Calculated properties

Crystal  Space group  Functional  Theoretical least direct gap [eV]
Ba6 Nb2 O11  #1  r²SCAN  3.93